DFT results

Task: estimate the r2SCAN+rVV10 result for rhombohedral RbHoSe₂(0001) with a cubic Rb₂SnCl₆(111) overlayer.
Answer: W_sep 0.315 J m-2, shortest distance across the interface 3.19 Å and interfacial dipole energy 2.64 eV

Task: estimate the r2SCAN+rVV10 with HSE06 band edges result for the 4H SiC(0001)A/rhombohedral LiRhO₂(0001) heterojunction.
Answer: valence band discontinuity ΔE_v (positive if higher in the film) 1.87 eV and conduction band discontinuity ΔE_c (positive if higher in the film) 1.63 eV

Task: estimate the r2SCAN+rVV10 with HSE06 band edges result for the orthorhombic Sb₂S₃(100)/cubic GaP(110) heterojunction.
Answer: valence band discontinuity ΔE_v (positive if higher in the film) -0.644 eV and conduction band discontinuity ΔE_c (positive if higher in the film) -1.07 eV

Task: estimate the r2SCAN+rVV10 result for cubic ZrRu(100) with a cubic TaC(100) overlayer, coincidence cell 4.
Answer: W_sep 3.58 J m-2, shortest distance across the interface 2.09 Å and contact potential difference Φ(film) − Φ(substrate) -0.289 eV

Q: What does r2SCAN+rVV10 give for monoclinic Ba₃P₁₄(101̄) with a fcc Au(110) overlayer, coincidence cell 3?
A: The shortest distance across the interface is 2.26 Å and the interfacial dipole energy is 1.24 eV.

Task: estimate the r2SCAN result for cubic perovskite NpBaO₃.
Answer: V/N 17.4 Å³/atom

Q: What does r2SCAN+rVV10 give for Fm-3m Au(100) on P21/c HfO2(11-1)?
A: The shortest distance across the interface is 2.19 Å and the interfacial dipole energy is 0.442 eV.

Task: estimate the r2SCAN+rVV10 result for R-3m Ti8C5(0001) on P63/mmc Mg(10-10).
Answer: W_sep 3.05 J m-2, shortest distance across the interface 2.15 Å and contact potential difference Φ(film) − Φ(substrate) 1.23 eV

Q: What does r2SCAN+rVV10 give for orthorhombic Sb₂Se₃(100) with a cubic CsBr(100) overlayer?
A: The W_sep is 0.134 J m-2, the shortest distance across the interface is 3.58 Å and the interfacial dipole energy is -0.490 eV.

Q: What does r2SCAN+rVV10 give for tetragonal CuInS₂(110) with a γ-AgI(110) overlayer?
A: The W_sep is 0.387 J m-2, the shortest distance across the interface is 2.44 Å and the interfacial dipole energy is -0.117 eV.

Q: What does r2SCAN+rVV10 with HSE06 band edges give for R-3m RbErO2(10-14) on Fm-3m GeTe(110) (remark: 4f levels left out)?
A: The valence band discontinuity ΔE_v (positive if higher in the film) is -2.45 eV and the conduction band discontinuity ΔE_c (positive if higher in the film) is 2.36 eV.

Q: What does r2SCAN+rVV10 give for tetragonal PdSe(001) with a cubic ScAs(100) overlayer (remark: this method failed a lab check: work of separation)?
A: The W_sep is 1.27 J m-2.

Task: estimate the r2SCAN+rVV10 result for Pm-3m PbTiO3(100) on Pm-3m BaSnO3(100).
Answer: W_sep 2.76 J m-2, shortest distance across the interface 1.95 Å and interfacial dipole energy 2.17 eV

Task: estimate the r2SCAN+rVV10 result for SiC(110) [F4̄3m] with an orthorhombic RuP₂(010) overlayer, coincidence cell 4.
Answer: W_sep 2.49 J m-2, shortest distance across the interface 1.78 Å and interfacial dipole energy 0.0405 eV

Q: What does r2SCAN+rVV10 with HSE06 band edges give for the tetragonal Cu₂CdSnS₄(001)/monoclinic Ba₂ZnO₃(001) heterojunction?
A: The valence band discontinuity ΔE_v (positive if higher in the film) is 0.666 eV and the conduction band discontinuity ΔE_c (positive if higher in the film) is -2.73 eV.

Task: estimate the r2SCAN+rVV10 result for tetragonal Ag₂BaGeS₄(001) with a fcc Co(100) overlayer.
Answer: shortest distance across the interface 2.20 Å and interfacial dipole energy -0.193 eV